Simulation summary

With r²SCAN, we obtain for K₂SnCl₄·H₂O [Pnma, No. 62] a formation energy relative to the convex hull of 0.0 meV/atom, an atomisation energy per atom of 3.34 eV per atom, a theoretical density of 2.60 g/cm³ and a formation energy with SOC of -1.571 eV per atom. With r2SCAN+U shifted to the HSE06 gap, we obtain for SrCr2O4 [Pnma] a direct absorption edge (α = 1 μm⁻¹) of 4.39 eV, a computed offset of the absorption onset above the band gap of 0.51 eV, a direct absorption edge (α = 10 μm⁻¹) of 4.80 eV, an α_direct at λ = 589 nm of 0.00 per μm and an ideal solar cell efficiency η (thickness L = 0.5 μm, direct absorption) of 0.0 %. Calculations on Sn₃Sb₈ [R3̄m, No. 166] with r2SCAN+rVV10 yield a CIELAB lightness of 93, an a* coordinate in CIELAB color space of 0.00, a CIE b* of 0.00 and a CIELAB chroma of 1. With r2SCAN+rVV10, we obtain for C₄H₄N₆ [Fdd2, No. 43] a c-axis hole mass mh,c of 3.7 m₀, a m*h,a of 7.3 m₀ and a hole effective mass along [010] of 28 m₀. With r²SCAN, we obtain for Y₁₀IrAl₃ [P6₃/mmc, No. 194] a bulk modulus B0 of 56 GPa. With r2SCAN shifted to the HSE06 gap, we obtain for AgAsO₄ [C2/c, No. 15] a n (E ∥ b, λ = 589 nm) of 2.07, a refractive index for 589 nm light polarised at an angle of 48° to the a-axis of 2.35 and a principal refractive index at 589 nm (axis inclined 41° to c) of 2.48. With r2SCAN+rVV10 shifted to the HSE06 gap, we obtain for C₉H₂₇Ge₄ [R3̄, No. 148] a refractive index at 589 nm (E ⊥ c) of 1.77 and a refractive index along the c axis at 589 nm of 1.80. Calculations on BaAg₁₀Zn₂ [Fmmm, No. 69] with r²SCAN (remark: metallic, and in good metals electrons carry most of the heat) yield a ratio of bulk modulus to shear modulus of 3.92, a speed of longitudinal sound waves of 3.38 km/s, a transverse sound velocity of 1.48 km/s, an average sound speed v_avg of 1.67 km/s, a Debye temperature of 185 K and a minimum lattice contribution to the thermal conductivity of 0.49 W/m·K. Calculations on ErMn2Si2 [I4/mmm] with r²SCAN yield a CIELAB lightness of 74, an a* coordinate in CIELAB color space of 3, a CIE b* of 0.00 and a CIELAB chroma of 3. With r²SCAN, we obtain for Y₃Rh₂Ga₉ [Immm, No. 71] a Re εr at 633 nm wavelength of 0.89 and an imaginary dielectric function ε2(633 nm) of 30. With r²SCAN, we obtain for Ti₃Co₂Rh [P4/mmm, No. 123] a titanium 3d density of states at the Fermi energy per eV per titanium atom of 0.96, a cobalt 3d density of states at the Fermi energy per eV per cobalt atom of 0.22 and a rhodium 4d density of states at the Fermi energy per eV per rhodium atom of 0.51. With r²SCAN, we obtain for Ba₂Ca(VO)₂(PO₄)₄ [Pc, No. 7] an electron effective mass along the b axis of 40 m₀. With r²SCAN, we obtain for ScAu₈Zn₂ [C2/m, No. 12] a total DOS at the Fermi energy calculated with SOC of 0.22 per eV per atom. Calculations on CuMnGaTe₄ [P4₁22, No. 91] with r2SCAN+rVV10 yield a mean Bader atomic volume of copper of 16.8 Å3, a mean Bader atomic volume of manganese of 12.4 Å3, a mean Bader atomic volume of gallium of 14.7 Å3 and a mean Bader atomic volume of tellurium of 33.8 Å3. Calculations on CrRh₃Zn₂ [P4/mmm, No. 123] with r²SCAN yield a bulk modulus B0 of 199 GPa. With r²SCAN, we obtain for Y₂CoAl [P4/mmm, No. 123] a mean atomic volume of 22 A^3/atom.